r2SCAN+rVV10//rev-vdW-DF2 predicts that the dissociation of adsorbed WH into adsorbed W and H on W(110) (remark: the same calculation in rev-vdW-DF2 missed its lab check) has a forward activation barrier from the adsorbed reactant of 0.08 eV.
r2SCAN+rVV10//rev-vdW-DF2 predicts that the reaction CCHCCCH(C)O* → CCHCC* + CCHO* on Ru(10-15) (remark: the same calculation in rev-vdW-DF2 missed its lab check) has a forward activation barrier from the adsorbed reactant of 0.50 eV.
r2SCAN+rVV10//rev-vdW-DF2 predicts that the reaction MoF3* → MoF2* + F* on Mo(321) (remark: the same calculation in rev-vdW-DF2 missed its lab check) has a forward activation barrier from the adsorbed reactant of 0.13 eV.
r2SCAN+rVV10//rev-vdW-DF2 gives *CH2CHCHCH2 → *CH2CHCHCH + *H over Rh(111) (remark: the same calculation in rev-vdW-DF2 missed its lab check; the slab's lower magnetic state isn't used) a forward activation barrier from the adsorbed reactant of 0.50 eV and a transition-state energy relative to the gas-phase reactant of -2.22 eV.
optB88-vdW//rev-vdW-DF2 predicts that the reaction CCHCHCCCHC* → CHCHCCCHC* + C* on Ir(211) (remark: the same calculation in rev-vdW-DF2 missed its lab check) has a forward activation barrier from the adsorbed reactant of 1.21 eV.
r2SCAN+rVV10//rev-vdW-DF2 predicts that the reaction SiIOC(CH3)(CHC(CH3)(O))* → SiOC(CH3)(CHC(CH3)(O))* + I* on Si-terminated NiSi2(111) (remark: the same calculation in rev-vdW-DF2 missed its lab check; close to its periodic image, so may depend on the cell's size) has a forward activation barrier from the adsorbed reactant of 0.32 eV.
rev-vdW-DF2 predicts that the reaction NHNH* → NHN* + H* on N/Ti-terminated TiN(100) (remark: this method missed its lab check) has a forward activation barrier from the adsorbed reactant of 1.52 eV and a transition-state energy relative to the gas-phase reactant of -0.52 eV.
r2SCAN+rVV10//rev-vdW-DF2 predicts that the reaction NH3* → NH2* + H* on Si-terminated NbSi2(10-12) (remark: the same calculation in rev-vdW-DF2 missed its lab check) has a forward activation barrier from the adsorbed reactant of 1.02 eV and a transition-state energy relative to the gas-phase reactant of 0.04 eV.
optB88-vdW//rev-vdW-DF2 predicts that bond cleavage in MoO2(NH2)Cl2* yielding MoO2(NH)Cl2* and H* on the Mo/N-terminated (001) facet of β-phase Mo2N (remark: the same calculation in rev-vdW-DF2 missed its lab check) has a forward activation barrier from the adsorbed reactant of 1.65 eV.
RPBE//rev-vdW-DF2 predicts that the reaction NH2N* → NH2* + N* on N-terminated ε-TaN(10-11) has a forward activation barrier from the adsorbed reactant of 0.39 eV.
RPBE//rev-vdW-DF2 predicts that cyclo[C(CCH3)CCHCHCH]* → cyclo[C(CCH3)CCCHCH]* + H* on Ni/Si-terminated NiSi(111) has a forward activation barrier from the adsorbed reactant of 0.88 eV.
r2SCAN+rVV10//rev-vdW-DF2 predicts that *CHCOH → *CHCO + *H over Cu(111) (remark: the same calculation in rev-vdW-DF2 missed its lab check; a much lower path may exist) has a forward activation barrier from the adsorbed reactant of 1.54 eV and a transition-state energy relative to the gas-phase reactant of -0.87 eV.
r2SCAN+rVV10//rev-vdW-DF2 predicts that SiI3CH2CHCH2* → CH2CHCH2* + SiI3* on Ni-terminated δ-Ni2Si(100) (lattice parameters b < a < c) (remark: the same calculation in rev-vdW-DF2 missed its lab check; only an estimate, as no saddle converged) has a forward activation barrier from the adsorbed reactant of 0.47 eV and a transition-state energy relative to the gas-phase reactant of -2.22 eV.
RPBE//rev-vdW-DF2 predicts that CH2OH* → CHOH* + H* on Al/Rh-terminated RhAl(110) has a forward activation barrier from the adsorbed reactant of 0.75 eV.
r2SCAN+rVV10//rev-vdW-DF2 gives the elementary step *SiH2F2 → *SiHF2 + *H on tetragonal-phase MoSi2(110) with mixed Mo/Si termination (remark: the same calculation in rev-vdW-DF2 missed its lab check; it probably has a faster way to split; the top lies below the separated reactants or products) a forward activation barrier from the adsorbed reactant of 0.07 eV and a transition-state energy relative to the gas-phase reactant of -1.37 eV.
r2SCAN+rVV10//rev-vdW-DF2 predicts that cleavage of fluorine from surface-bound AlF2I, with AlFI and F both staying adsorbed, on Al3Ti(110) terminated by aluminum (remark: the same calculation in rev-vdW-DF2 missed its lab check) has a forward activation barrier from the adsorbed reactant of 0.73 eV and a transition-state energy relative to the gas-phase reactant of -1.77 eV.
rev-vdW-DF2 predicts that dissociation of adsorbed HCO into adsorbed CH and an adsorbed O atom on Al-terminated γ-TiAl(110) (remark: this method missed its lab check) has a forward activation barrier from the adsorbed reactant of 0.26 eV.